Simulation summary

Compound  Symmetry  System  Theory  Remark  Result
non-crystalline In2O3  -  O vacancy holding two H (charge +2)  r2SCAN  not checked against measurements; a learned potential made the glass; without the cell's charged background, about 0.2 eV higher per unit of positive charge; with the core hole its sign may differ  site-averaged initial-state chemical shift of the O 1s binding energy (mean for O up to 4 Å from the defect, OH groups excluded, relative to their own defect-free values, 4 defect sites) 0.13 eV; initial-state ΔEB(O 1s) (mean for non-hydroxyl O within 4 Å of the defect, referenced to the same atoms in the defect-free cell, lowest of 4 sites) 0.06 eV; initial-state O 1s BE shift (avg. over non-OH O within 4 Å of the defect vs. same atoms without it, max. of 4 sites) 0.18 eV
gas-phase ligand exchange Rh(acac)3 + BH3 → RhH(acac)2 + BH2OC(CH3)(CHC(CH3)(O))  -  acac: acetylacetonate  ωB97X-D3(BJ)  -  TS entropy at 298 K and 1 bar relative to separated reactants (singlet pathway, step 2 of 2) -132.3 J/(mol K); change in zero-point energy from the free reactants to the transition state of step 2 of 2 on the singlet surface 10.2 kJ/mol
the aqueous cleavage of the Ge-Si bond of Ge(SiH3)(OH)2-SiH3 (a cluster model of SiGe) by NH2O⁻  -  3 further explicit waters, etchant at 1 mol/L, associative path  PBE0-D3(BJ)/SMD//B3LYP-D4  this method missed its lab check; ωB97M-V's barriers for Ge and SiGe are far above those from measured etch rates  largest free energy barrier at 25 °C measured from the reactants or any preceding minimum 87.7 kJ/mol; base-10 logarithm of the per-bond Eyring rate in s⁻¹ at 25 °C and an etchant concentration of 1 mol L⁻¹ -2.6
amorphous oxide of In and Zn in the atomic ratio 1:1  -  In atom (with a share of the trapped electrons; neighbours O at 2.09, 2.12 and 2.34 Å; nearest metal Zn at 2.95 Å; 3.65 Å from the defect) at interstitial H (charge -1; as a hydroxyl; nearest metals Zn at 2.7 Å, In at 2.7 Å, In at 2.8 Å, Zn at 2.8 Å and In at 3.0 Å)  HSE06 ΔSCF on r²SCAN geometries  not checked against measurements; a learned potential made the glass; it may ionize in a larger cell; metals trap two of the electrons, and in HSE06 such forms are almost never as stable as charge +1; includes a lasting rearrangement of the glass; without the cell's charged background, about 0.2 eV higher per unit of positive charge  In 3d core-level binding energy shift relative to the In average in the defect-free film -0.14 eV
InGaZnO4 quenched into the amorphous state at 3 K ps⁻¹  -  In atom (with a share of the trapped electrons; neighbours O at 2.06, 2.20, 2.27 and 2.54 Å; nearest metal In at 2.88 Å; 1.86 Å from the defect) at an O vacancy (charge 0; the missing O was bonded to 3 In; nearest metals In at 1.9 Å, In at 2.0 Å, In at 2.1 Å, Zn at 2.9 Å and Ga at 3.4 Å)  r2SCAN  such values missed their lab check, which had only other elements; a learned potential made the glass; the sign means little, as η is near 1  ¹¹⁵In NMR quadrupolar coupling parameter C_Q 302 MHz; electric field gradient asymmetry parameter 0.91
Ta3N5  Cmcm  B on N's site, on the 4c site with 4 Ta neighbours at a mean 2.14 Å, with chemical potentials relative to the elements of -1.73 eV for B and -1.02 eV for N  r²SCAN with HSE06 band edges  a lower state may be missing; an unsure finite-size correction; not checked against measurements  defect formation energy ΔHD,q (q = +6, EF = EV) -5.96 eV; energy of defect formation with the Fermi level at the gap centre 0.85 eV
hydrogen at an interstitial site near the interface of nitrided SiO2 with the polar basal faces of 4H-SiC  -  3.5 Å inside amorphous SiO2 from interface 1 between nitrided SiO2 and the (0001) Si face of 4H-SiC, coordinated by 1 O (q = +1) or 1 Si (q = -1)  HISS  one site in one model; a metastable level in HSE06; its depth differs with its charge; the same calculation in HSE06 missed its lab check  defect level (+1/0) above EV of 4H-SiC 3.32 eV
Li + Kr system (two neutral atoms in free space)  -  lowest state identified, spin-unrestricted SCF  scalar-relativistic r²SCAN  -  ⟨S²⟩ value at R = 2.4 Å 0.75; ⟨S²⟩ value at R = 2.6 Å 0.75; ⟨S²⟩ value at R = 2.8 Å 0.75; ⟨S²⟩ value at R = 3 Å 0.75; ⟨S²⟩ value at R = 3.25 Å 0.75